compound & space group & system & method & remark & result \\
\hline
hafnium zirconium oxide (HfZrO$_{4}$) & Pc & $\mathrm{N_{i}}$ center, M$_{tot}$ = 1 μ_B at q = +4, M$_{tot}$ = 0 μ_B at q = +3, metastable state at q = +4 & DD-r²SCAN & one charge is never the lowest (negative U); the host also self-traps holes; from an extrapolated curve; such barriers missed their lab check, and real ones can be far lower & ΔE$_{b}$ for hole capture, q = +3 (classical, from potential energy curves along the configuration coordinate) 0.09 eV; Marcus barrier for hole capture in charge state +3 0.10 eV \\
rutile TiO$_{2}$ & - & $\mathrm{Hg_{Ti}}$ center, M$_{tot}$ = 0 μ_B at q = 0, M$_{tot}$ = 1 μ_B at q = -1, metastable state at q = -1 & HISS & one charge is never the lowest (negative U); the carrier changes its orbital on the way; depends on the cell's size; from an extrapolated curve; such barriers missed their lab check, and real ones can be far lower & height of the crossing point above the initial-state minimum in the configuration coordinate diagram, electron capture at q = 0 0.03 eV; Marcus activation energy for electron capture by the defect in charge state 0 0.02 eV \\